1. ordered AgGaS₁.₅Te₀.₅ (space group C2, No. 5), -0.75% equibiaxial strain in (010): HSE calculated band gap 1.9 eV
2. Zr₆PdSb (space group Pm3̄, No. 200), in the Ti₆PdSb lattice: LDA (remark: doubtful) density of electronic states g(E) within roughly 0.2 eV on either side of the Fermi level 0.540 states/eV per atom